Computed values

Zr3Ga2 (space group P4/mbm), +1.5% biaxial strain in the (001) plane, other dimensions held by DFT-PBEsol => mean density of states in a window of roughly ±0.2 eV centred on EF 1.102 states/eV per atom, average in-plane stress (tensile positive) 3.806 GPa
La2NiSiO6 (space group P4/mmm, #123) by DFT-PBEsol (remark: not the ground state) => mass per unit volume 7.111 g/cm³, avg. NN distance rNN 1.968 angstrom, lattice constant a 3.734 angstrom, cell length c 7.714 angstrom, avg. NN distance at the O site (2 neighbors) 1.888 angstrom
Bi4SeTe5, sheet by PBE+D3(BJ) (remark: doubtful: the k-points may have missed a band edge, or a crossing of bands) => ionisation energy 5.35 eV
HgMn2SSe2 (space group Imm2) by DFT-PBE => magnetization M 1.66 μB/atom
Y3Sn6N11 (space group P4bm), on the lattice of Y3Ge6N11 by DFT-PBEsol => theoretical band-gap energy 0.85 eV
ordered AlSe0.5S0.5 (space group Pmn21, #31) by DFT-PBEsol => theoretical band-gap energy 1.68 eV
LaYO3 (space group P3m1), at 7.5 GPa by GW (G0W0 from PBE) => theoretical minimum direct energy gap 6.212 eV
YSi2TaO8 (space group I-4) by RPBE => theoretical minimum direct energy gap 3.402 eV
La2PbSnO6 (space group P4/mmm) by DFT-r2SCAN => lattice constant a 4.262 angstrom, cell length c 8.488 angstrom, mass per unit volume 7.536 g/cm³, avg. NN distance rNN 2.255 angstrom
half-Heusler MnNiSb (space group F-43m, #216) by DFT-PBEsol => lowest zone-center optical phonon frequency (negative if imaginary) 185.2 cm^-1
CoFe3 (space group P4/mmm, #123), biaxially strained by +1.5% in the (001) plane, cell otherwise fixed by DFT-PBEsol (remark: doubtful) => energy difference ΔE with respect to the unstrained lattice 6.237 meV per atom
GeSb2Se4 (space group R-3m, #166), +1.12% [11-20]/[0001] shear strain by DFT-PBEsol (remark: doubtful) => mean density of states in a window of roughly ±0.2 eV centred on EF 0.342 states/eV per atom
GeSi2N4 (space group Cc, #9), +1.6% [100] uniaxial strain, lateral dimensions fixed by DFT-PBE => applied uniaxial stress (σ > 0 for tension) 5.297 GPa
CdSnGe2O7 (space group C2, #5), ε_biax = -1.6% in the (001) plane by MACE-MPA-0+D3(BJ) (machine-learned potential) => energy difference ΔE with respect to the unstrained lattice 3.191 meV per atom, average in-plane stress (tensile positive) -2.471 GPa
CdZnIn4O8 (space group F-43m), at 20 GPa by DFT-PBEsol => volume per atom 11.9 Å^3/atom
Ir2RhNiAl4 (space group P4mm, #99) by SevenNet-0 (machine-learned potential) => polycrystalline shear modulus in the Voigt-Reuss-Hill approximation 34.49 GPa, isotropic Young's modulus in the Voigt–Reuss–Hill (VRH) scheme 97.43 GPa, elastic stiffness c11 213.0 GPa, elastic stiffness c12 192.8 GPa, elastic stiffness c13 161.5 GPa, elastic stiffness c33 214.5 GPa